Simulation summary

| compound | space group | system | theory | remark | surface energy [J/m^2] |
|---|---|---|---|---|---|
| CoTi | #63 | (001) slab, slab thickness = 6.0 Å | PET-OMat-S (machine-learned potential) | - | 2.08 |
| HgBa2O2Br2 | #12 | (010) slab, slab thickness = 6.4 Å | HSE | - | 0.44 |
| AgNaC2 | #123 | (110) slab, slab thickness = 7.9 Å | PBEsol+D3(BJ) | doubtful: it includes the strain energy of another functional's geometry | 0.36 |
| In2Al3P5 | R3m | (11-20) surface, 6.0 Å film | PBEsol+D3(BJ) | doubtful: it includes the strain energy of another functional's geometry | 1.13 |